Simulation summary

1. KNaBeGeBr6 (space group R3): DFT (r2SCAN) conduction-band effective mass 1.08 m₀
2. C4H8N3O4P (space group P1), at 1.5 GPa: DFT (LDA) (remark: doubtful) conduction-band effective mass 2.65 m₀
3. W2Mo2SSe7 (space group P3m1), +1.5% biaxial strain in the (0001) plane, other dimensions held: GFN1-xTB (tight binding) (remark: doubtful: it relaxed to a cell whose proportions differ from the given one's by over 8%) conduction-band effective mass 0.91 m₀
4. KAgC2 (space group P4_2/mmc): DFT-PBEsol conduction-band effective mass 0.34 m₀